DFT results

Within r2SCAN, Ru at the Σ5 (210)[001] symmetric tilt grain boundary in fcc Rh (substituting on the most open Rh site, one solute atom per 0.81 nm²) (remark: this method missed its lab check) is found to have a segregation energy from a substitutional site in bulk Rh (negative if bound) of 0.32 eV.

Within r2SCAN, magnesium at the coincidence-lattice interface of rhodium (111) with the oxygen-terminated (0001) face of α-quartz SiO2 (1 solute per 0.81 nm², 13:4 surface unit cell match, twist angle 13.9°, SiO2 strain -1.5% and -1.5%) (remark: not checked against measurements; an idealized interface, with no sites tried inside the SiO2; a lower, rearranged form isn't counted) is found to have a segregation energy from a substitutional site in bulk Rh (negative if bound) (most stable site) of -2.60 eV.